Simulation summary

SmCu4Ag (space group F-43m) was studied in DFT (r2SCAN), where its E_form equals -0.2 eV/atom.